Simulation summary

We ran DFT-r2SCAN on Br<sub>5</sub>Rb<sub>2</sub>STa (space group I4mm) (using the Cs<sub>2</sub>TaSBr<sub>5</sub> cell parameters) (remark: doubtful) and found that its mean electron mass is 1.53 electron masses.
When Ca3SnF2 (space group Cmcm) (at 2 GPa) is calculated with DFT-PBEsol (remark: doubtful), the mean electron mass is 0.48 electron masses.
We ran DFT-r2SCAN on MgC4O4 (space group I41/amd) and found that its mean electron mass is 1.51 electron masses.
When GeSe2 (space group I-42d) is calculated with TASK, the mean electron mass is 0.80 electron masses.
When KLi<sub>2</sub>NaRb<sub>4</sub>Te<sub>4</sub> (space group I-42m) is calculated with optB86b-vdW, the mean electron mass is 0.24 electron masses.
We ran GLLB-SC on MoO<sub>8</sub>WZr (space group Cm) and found that its mean electron mass is 1.27 electron masses.
When Si2GeC3 (space group Cm) is calculated with GFN1-xTB (tight binding), the mean electron mass is 0.73 electron masses.
We ran r²SCAN+D4 on beta-acetonitrile (C<sub>2</sub>H<sub>3</sub>N) (2 GPa) and found that its mean electron mass is 1.03 electron masses.
We ran r²SCAN+D4 on As<sub>2</sub>C<sub>2</sub>F<sub>12</sub>N<sub>2</sub>Te<sub>4</sub> (space group P2<sub>1</sub>/c) (2 GPa) and found that its mean electron mass is 1.56 electron masses.
When C4MnNS5 (space group C2/c) (at 1 GPa) is calculated with r²SCAN+rVV10 (remark: doubtful), the mean electron mass is 2.27 electron masses.
When C<sub>5</sub>H<sub>8</sub>Te<sub>3</sub> (space group C2/c) is calculated with DFT (LDA), the mean electron mass is 0.97 electron masses.
We ran HSE06+D3 on S (space group C2/c) (under biaxial strain of +0.75% in the (100) plane) and found that its mean electron mass is 1.05 electron masses.
When Y2S2Se (space group Immm) is calculated with DFT (LDA), the mean electron mass is 0.41 electron masses.
When K2MnS2 (space group Ibam) (+0.75% uniaxial strain along [100]) is calculated with DFT-r2SCAN, the mean electron mass is 3.23 electron masses.
We ran r²SCAN+D3(BJ) on GeP (space group Cmc21) (on the lattice of SiP) and found that its mean electron mass is 0.36 electron masses.
When Mg<sub>4</sub>S<sub>3</sub>Te<sub>3</sub>Zn<sub>2</sub> (space group P3m1) is calculated with DFT-HSE06, the mean electron mass is 0.22 electron masses.